Simulation summary

Formula, Symmetry, System, Functional, Remark, Result
"clean Si(001)-2×1, with its top two layers of Ge", -, "band of the bend of GeH bonded to three Ge (2 modes per cell) at the reacting site after the step AsH3(g) → AsH2* + H* (at the two atoms of one dimer (bare Ge and bare Ge)), A_cell = 2.4 nm²", r2SCAN+rVV10, not checked against measurements; the product may have lower forms, IR intensity per cell with the field normal to the surface 0.7 km/mol
"MgZnO₂ (Pmc21) with H replacing 6.25% of the O atoms, i.e. 2.6×10²¹ H atoms per cm³", -, "ordered alloy, periodic array of neutral dopants, site beside 2 Mg and 2 Zn, at the undoped r2SCAN lattice, site symmetry m, no spin-orbit coupling", TASK on r2SCAN geometries, "not checked against measurements; another form is close in energy, and other methods may prefer it", number of conduction electrons per impurity atom 1
structurally rearranged amorphous Si₃N₄ surface bearing NH₂ and NH groups, -, "recoil ejection of N from the surface, N bonded to 3 Si atoms of the slab and 2.80 Å lower than the highest atom, initial velocity along the outward normal, 1.16 nm² supercell, T = 0 K", RPBE on r2SCAN geometries, not checked against measurements; a learned potential made the glass, ΔE for removal of neutral N to infinity (all atoms frozen) 9.20 eV
bare monoclinic ZrO2(-111), -, "C atom (in C4H10N; bonded to 2 H, N and C; one of 2 alike) of reacted Ta(NtBu)(NEt2)3 (split into C12H29N3Ta (on O and Zr) and C4H10N (on Zr)), coverage 0.56 per nm²", r2SCAN+rVV10, other products may be lower, carbon–hydrogen bond length 1.10 angstrom; carbon–nitrogen bond length 1.47 angstrom; length of the C–C bond 1.52 angstrom; vertical distance above the highest heavy atom of the adsorbate-free surface 1.5 angstrom
α-cristobalite SiO2(101) with 4.9 single silanols per nm², -, "band of the bend of OH bonded to Si (mixed with the Si-O stretch of OH bonded to Si; motion of the slab's own bonds; the higher in wavenumber of 2 such; one mode per cell) at the reacting site before the step O-MoOCl3* + NH3 → O-MoOCl2(NH2)* + HCl (earlier: MoOCl4 binds at O-H and loses Cl as HCl), 1.6 nm² cell", PBEsol, "not checked against measurements; rough, from few k-points", IR intensity per cell summed over both in-plane directions 37 km/mol
fluorinated monoclinic HfO₂(1̄11) surface (18.3 F/nm²), -, "C atom (bonded to 2 C and 2 Co) of intact adsorbed dicobalt hexacarbonyl tert-butylacetylene, 0.76 nm⁻² coverage", r2SCAN on r2SCAN+rVV10 geometries, "the surface is metastable, as it has a lower form; a bond of the surface opens", initial-state Bader charge of C (no core hole) -0.22 e
amorphous In-Ga-Zn oxide (In:Ga:Zn = 1:2:1), -, "In atom (bonded to 6 O; to 5 O without the defect; 3.02 Å from the defect) at interstitial H (charge -1; as a hydroxyl; nearest metals Ga at 2.5 Å, In at 2.7 Å, In at 3.0 Å, Ga at 3.1 Å and Zn at 3.1 Å)", r2SCAN, "not checked against measurements; a learned potential made the glass; it may ionize in a larger cell; metals trap two of the electrons, and in HSE06 such forms are almost never as stable as charge +1; without the cell's charged background, about 0.2 eV higher per unit of positive charge; with the core hole its sign may differ", initial-state ΔBE(In 1s) vs. the In mean in the defect-free film 0.23 eV; initial-state chemical shift of the In 1s XPS binding energy from the same atom's defect-free value -0.08 eV
reaction NH₂* + O* → NH* + OH* on the Ir(100) surface, -, -, harmonic transition-state theory on optB88-vdW//rev-vdW-DF2, the same calculation in rev-vdW-DF2 missed its lab check on barriers; a lower minimum lies just before the saddle, log10 of the forward rate constant in site⁻¹ s⁻¹ at 200 °C and unit coverages 10.1; log10 of the forward rate constant in site⁻¹ s⁻¹ at 300 °C and unit coverages 10.5; log10 of the forward rate constant in site⁻¹ s⁻¹ at 400 °C and unit coverages 10.8
clean Ge(001)-2×1, -, "band of the Ge-H stretch of GeH bonded to three Ge (one mode per cell) at the reacting site after the step SiH2Cl2(g) → SiHCl2* + H* (at the two atoms of one dimer (bare Ge and bare Ge)), 2.6 nm² cell", rev-vdW-DF2, not checked against measurements; the product may have lower forms, IR intensity per cell with the field normal to the surface 18 km/mol
dissociation of adsorbed cyclo[CCH(O)CH₂CH₂CHCHCH₂CH₂] into cyclo[CCH(O)CH₂CH₂CCHCH₂CH₂]* and H* on Rh(100), -, -, RPBE//rev-vdW-DF2, not checked against measurements, ΔrE for separately adsorbed species -0.13 eV
tantalum(III) nitride (TaN), "P6̄2m, #189", "vacancy-mediated Li diffusion, replacing tantalum, with a tantalum-site vacancy as its partner", r2SCAN, a structure wasn't relaxed in its final electronic state, "Q_Bader(Li), lowest-energy state 0.89 e; Li magnetic moment in the lowest-energy configuration 0 μB; relaxation volume Ω_rel of the lowest-energy state -5.7 Å³; d_min(Li-N) in the lowest-energy configuration 2.20 angstrom; d_min(Li-Ta) in the lowest-energy configuration 2.84 angstrom"
amorphous In-Ga-Zn oxide (In:Ga:Zn = 2:1:3), -, "Zn atom (bonded to 4 O at 1.99 to 2.02 Å), defect-free, quenched sample 7", LAK on r2SCAN geometries, such values missed their lab check; a learned potential made the glass, ⁶⁷Zn quadrupolar coupling constant C_Q 19.2 MHz
Cl transport along the Σ11 (113)/[11̄0] symmetric tilt grain boundary in face-centred cubic Au, -, -, PBEsol, the same calculation in r2SCAN missed its lab check, Cl–V pair migration energy along [11̄0] (Au sites) 0.89 eV; Cl–V pair migration energy along [332̄] (Au sites) 1.25 eV; migration energy of the Cl interstitial or interstitialcy along [11̄0] 0.37 eV; migration energy of the Cl interstitial or interstitialcy along [332̄] 0.47 eV
rhombohedral lithium metaniobate, "R3c, #161", Ir_Nb, HSE06, -, "nearest-neighbour Ir–O distance, charge state +1 1.85 angstrom; off-center distance of the Ir dopant, charge state +1 0.11 angstrom; nearest-neighbour Ir–O distance, charge state 0 1.85 angstrom; off-center distance of the Ir dopant, charge state 0 0.13 angstrom; nearest-neighbour Ir–O distance, charge state -1 1.95 angstrom; off-center distance of the Ir dopant, charge state -1 0.15 angstrom"
boron nitride (BN), "P6₃/mmc, #194", "layered hexagonal polymorph under tensile loading along [101̄0], other stresses relaxed", r2SCAN+rVV10, on a coarse k-mesh that may miss the band edges, bandgap at the maximum stress of the r2SCAN+rVV10 stress–strain curve 4.06 eV
"AlN(0001), with NH2 on three in four of the top Al atoms and NH3 on the rest, then modified (NH2 replaced by Cl: 1.0 per nm²)", -, "recoil ejection of Cl from the surface, PKA: Cl with 1 Cl–Al bond to the surface, depth from topmost atom: 0.22 Å, direction: outward normal, cell: 1.00 nm², temperature: 0 K", r2SCAN+rVV10 on r2SCAN geometries, not checked against measurements, ΔE for removal of neutral Cl to infinity (all atoms frozen) 5.50 eV
clean Ag(111), -, "ordered monolayer of the alkyne C6H10 (R-C≡CH → RCC* + ½ H2, R = butyl), coverage 4.63 molecules nm⁻², 1 per surface cell", r2SCAN+rVV10 on rev-vdW-DF2 geometries, this kind of calculation missed its lab check; such changes were mostly too negative, work function shift relative to the uncoated surface -1.59 eV
β-Ga₂O₃ (C2/m) with 8.33% Mn occupancy of the Ga sublattice (N_Mn = 3.2×10²¹ cm⁻³), -, "ordered neutral dopants, site CN = 6 (O neighbors), undoped-host lattice (r2SCAN), site sym. m, w/o SOC", r2SCAN, "not checked against measurements; another form is close in energy, and other methods may prefer it", "mean position of the majority-spin Mn d level within the valence band, referenced to Ev -0.20 eV; bottom of the majority-spin Mn d level in the valence band (above the valence band edge) -0.51 eV; majority-spin Mn d level top in the VB, measured from the VBM 0.13 eV; occupancy of the spin-majority Mn-derived d level in the VB 100 %; share on Mn of the majority-spin Mn d level in the valence band 36 %"
bixbyite diindium trioxide, "Ia3̄, #206", "Si_In–Oᵢ pair, charge +1, C1 symmetry, atom: the defect's Si, with 5 O as neighbours", r2SCAN, -, "on-site force constant along the stiffest axis (all other atoms fixed) 36.4 eV/Å²; on-site IFC (intermediate axis, other atoms fixed) 28.4 eV/Å²; smallest eigenvalue of the on-site force-constant matrix with all other atoms held fixed 18.6 eV/Å²"
clean Cu(111) + 1.5 I/nm², -, "recoil ejection of I from the surface, topmost I, bonded to 3 Cu atoms of the slab, initial velocity along the outward normal, 0.66 nm² supercell, T = 0 K", r2SCAN molecular dynamics, this method missed its lab check on differences between elements' cohesive energies, threshold recoil energy 3.06 eV; threshold recoil energy normalized to the frozen-atom removal energy 1.06
elemental ruthenium (Ru), "P6₃/mmc, #194", "ordered alloy with As substituting for 1 of 16 Ru atoms, modeled as electrically neutral Ru₁₅As in a P6̄m2 cell", PBEsol, -, average lattice parameter a referred to the host unit cell 2.697 angstrom; average lattice parameter c referred to the host unit cell 4.254 angstrom
non-crystalline InGaZnO₄ carrying 6.9 OH per nm² of surface, -, "surface Ga atom (bonded to 4 O, and to N of the adsorbate; 1.0 Å below the adsorbate-free surface's top heavy atom; one of 2 alike) beside intact adsorbed In(NMe2)3, 0.86 nm⁻² coverage", HSE06 ΔSCF on r2SCAN+rVV10 geometries, "its lab check passed, but had no case like this; one small patch, and a learned potential made the glass; the surface is metastable, as it has a lower form", Ga 2p3/2 chemical shift referenced to the substrate's own Ga 2p3/2 line 0.27 eV
reaction MoHCp(CO)3* → MoH(cyclo[CCHCHCHCH])(CO)3* + H* on Mo(110) precovered with 11.4 O per nm², -, lateral cell area: 1.75 nm², optB88-vdW//rev-vdW-DF2, "the same calculation in rev-vdW-DF2 missed its lab check on clean surfaces' barriers; a bond is so stretched that an adsorbate may be little more than its pieces; it may split as it lands; the layer has a lower arrangement that the search missed; the barrier may be far too high, as the path may not begin at the reactant's lowest pose", activation energy from the adsorbed reactant 2.39 eV
WZ Al₀.₆₇Sc₀.₃₃N(0001) between (0001)-oriented ruthenium plates with no voltage across them, -, "8 cation planes thick, ordered alloy with zigzag chains of the rarer cation, hcp Ru strained to fit the film, abrupt single-domain model, with 2/3 N added for each outermost cation at its top interface, polarized away from the top interface, at the interface that the polarization points away from", r2SCAN+rVV10, not checked against measurements, distance along the interface normal from the film's last cations to the 1st electrode layer 3.16 angstrom; intralayer buckling of the electrode's 1st layer 0.53 angstrom; areal charge density σ of the nearer electrode half from Bader analysis 5.13 e/nm²; mean Bader charge q_Bader of the film's outermost N -1.36 e; maximum height of the film's N atoms above its outermost cation plane 2.19 angstrom
a single Cr adatom on Nb(110), -, -, transition-state theory on PBEsol with r2SCAN+rVV10's prefactor, the same calculation in r2SCAN+rVV10 missed its lab check on barriers, single-path hopping rate in the most favourable direction at 25 °C 5.1e+07 s⁻¹; single-path hopping rate in the most favourable direction at 100 °C 4.1e+08 s⁻¹; single-path hopping rate in the most favourable direction at 250 °C 4.5e+09 s⁻¹; single-path hopping rate in the most favourable direction at 400 °C 1.7e+10 s⁻¹
SiH₃SiH₂ adsorption on the Ru/Si-terminated CsCl-type RuSi(110) surface bearing 12.3 O per nm², -, lateral cell area: 0.97 nm², rev-vdW-DF2, this method missed its lab check on clean surfaces; the surface itself rearranges; the layer rearranges into a lower form than its reference; the search may have missed a lower arrangement of the layer; may include a further rebuilding of the surface, "formation energy (reference species: SiH₄(g), H₂(g)) -0.24 eV"
gallium monoarsenide (GaAs), -, "Au_Ga, charge +1, spin 3/2, about C3v symmetry, nucleus: As with 3 Ga at 2.45 to 2.46 Å and 1 Au at 2.52 Å, 2.52 Å from the atom with the most spin, mean of 3 alike", DD-PBE0 on HSE06 geometries, "the ground state is unsure; rough, as it's sensitive to the k-mesh", ⁷⁵As nuclear quadrupole coupling constant 31.8 MHz
second transition state in the aqueous cleavage of the Si-H bond of Si(SiH3)2(OH)-H (a cluster model of silicon) by HF with H3O⁺, -, "3 further explicit waters, etchant at 1 mol/L, its parts already together, associative path; at this point: Si-H breaks and 2 H transfers", ωB97M-V/SMD//B3LYP-D4, -, Si-H Wiberg bond order (bond to the leaving group) 0.38; IAO-derived charge of the silicon center 0.97 e; net atomic charge of the leaving H from IAO population analysis -0.28 e
bare Pd(111), -, "W atom (in F5W; bonded to 5 F, and to 3 Pd of the surface) of the adsorbed product of the step WF6 → WF5* + F*, coverage 0.95 per nm²", PBEsol ΔSCF on r2SCAN+rVV10 geometries, "its lab check passed, but had no case like this; its calibration, in a metal, may not carry over; the product may have lower forms; less sure for a transition metal in a compound", "EB(W 4f7/2) (EF = 0, calibrated to one experimental line) 34.07 eV"
ZnF₂(110) facet, -, "ligand transfer F* + SiBr4 → Br* + SiFBr3, which hands Br to a top Zn atom (originally bonded to 5 F), A = 1.65 nm² per surface cell", HSE06-D3(BJ)//r2SCAN+rVV10, r2SCAN+rVV10 missed its lab check on barriers; a more strongly bound state lies off this path, overall barrier including desorption (largest rise from any state to a later one) 0.69 eV
corundum (aluminum(III) oxide), -, "Hf_Al–La_Al pair, charge +2, spin 1/2, about C1 symmetry, nucleus: O with 3 Al at 1.87 to 1.94 Å, 1 O at 2.08 Å and 1 La at 2.21 Å, 2.08 Å from the atom with the most spin", HSE06, -, ¹⁷O A_iso -76.9 MHz; uniaxial hyperfine constant b of the oxygen-17 nucleus (A∥ = a + 2b) -63.1 MHz; quadrupolar coupling constant χ of oxygen-17 -5.52 MHz; ηQ 0.32; atomic spin population (Voronoi partitioning) 0.366 electrons; spin-up minus spin-down s occupation in the atom's PAW sphere 0.012 electrons
AsGaIn≡As• defect near the interface of Al₂O₃ on As-ended In₀.₅Ga₀.₅As(001), -, "1.3 Å into the In0.5Ga0.5As from interface 1, the upper As-terminated (001) face of In0.5Ga0.5As against Al2O3, total charge 0, reaction: among the atoms of As• + HCl, a step that breaks Al-O and Cl-H and forms As-H, Al-Cl, O-Al, O-Al, Al-O and Al-Cl", r2SCAN, one path at one site in one model; a more direct path may be much lower; may include a change elsewhere in the stack; the start is hardly a minimum; not checked against measurements, "Ea,fwd 0.02 eV"